Simulation summary

Hf15SiO32 (space group No. 1) by r2SCAN -> field gradient Vzz (Si) 2.21 ×10²¹ V/m², field gradient's asymmetry (Si) 0.63
K2MoOCl5 (space group No. 62) by r2SCAN+U+rVV10 -> electron effective mass 13.00 m_e
intermetallic Y2IrAl8 (space group No. 123) by r2SCAN -> states at the Fermi level 0.26 per eV per atom
Y3MgPt12 (space group P4/mmm) by r2SCAN -> wavelength (dip in reflectance) 740 nm, reflectance (dip in reflectance) 47 %